{"compound": "YScIn2N4", "space_group": "P2/m", "system": "+2.4% biaxial strain in the (001) plane, other dimensions held", "method": "DFT-HSE06", "calculated E_g (direct) [eV]": 2.708}
{"compound": "scandium orthotantalate", "space_group": "Pnc2", "method": "HISS", "calculated E_g (direct) [eV]": 6.122}